First-principles data

## NbAu2 (space group Cmcm), Pt substituting for Au, 1 in 24
r2SCAN+SOC results
DOS within ~0.4 eV of E_F: 0.537 states/eV per atom

## Ir29PtAl6 (space group Cmmm)
DFT-LDA results
DOS within ~0.4 eV of E_F: 0.878 states/eV per atom

## Ti4Ni2P3 (space group No. 38), Ta substitutional on Ti (Ta_Ti) (site 1 of 3), 1 in 16
mBEEF results
DOS within ~0.4 eV of E_F: 0.529 states/eV per atom

## BaIrO5 (space group No. 2)
HSE results
remark: doubtful: a missing or small moment may come from starting with too little spin, or none
DOS within ~0.4 eV of E_F: 0.254 states/eV per atom